Calculated properties

Compound  System  Method  Distance from Al to its nearest bonded O neighbour [angstrom]  max. Al-O bond distance [angstrom]  Al–N(ads) bond length [angstrom]
Al₂O₃(0001) (α phase, clean surface)  surface Al atom (bonded to 3 O, and to N of the adsorbate; 0.3 Å above the adsorbate-free surface's top heavy atom; one of 3 alike) beside intact adsorbed Zr(NMe2)4, coverage 0.73 per nm²  r2SCAN+rVV10  1.71  1.79  1.89